r2SCAN predicts that orthorhombic antiperovskite Ca3AsN has a magnetic moment of 0.00 Bohr magnetons per atom.